Q: What does transition-state theory on r2SCAN+rVV10 give for the reaction OH* + triazole → C2H2N3* + H2O (triazole = 1,2,4-triazole) on methylated amorphous SiO2 (a model of SiOCH), with 2.8 Si-CH3 and 1.4 OH per nm² (1.45 nm² cell, gas at 10 Pa) (remark: this method missed its lab check on sticking probabilities; one patch of a glass that a learned potential made; the slab may have a lower form)?
A: The log10(r_net / s⁻¹) per site at 150 °C, competing reactions neglected is -7.0, the log10(r_net / s⁻¹) per site at 250 °C, competing reactions neglected is -5.9, the log10(r_net / s⁻¹) per site at 350 °C, competing reactions neglected is -5.1 and the log10(r_net / s⁻¹) per site at 450 °C, competing reactions neglected is -4.5.

Q: What does PBEsol on HSE06 geometries give for the (B_{Si}–O_{i}) defect complex in 4H-silicon carbide (P63mc, #186) (4H polytype, q = 0, S = 1/2, hexagonal Si site, near-C1 symmetry)?
A: The N↑ − N↓ summed over all B atoms is 0.02 electrons, the N↑ − N↓ summed over all C atoms is 0.81 electrons, the N↑ − N↓ summed over all O atoms is 0.08 electrons and the N↑ − N↓ summed over all Si atoms is 0.09 electrons.